Calculated properties

a KF(100)/K2PaF7(11-1) stack was studied in r²SCAN+rVV10, where its W_sep equals 0.313 J m-2, its shortest film–substrate distance equals 2.58 Å and its potential step due to the interface dipole equals -0.840 eV.
a PdCoO2(0001)/Na(111) stack, fit 4 was studied in r²SCAN+rVV10, where its W_sep equals 3.68 J m-2, its shortest film–substrate distance equals 2.13 Å and its Φ(PdCoO2) − Φ(Na) equals 5.23 eV.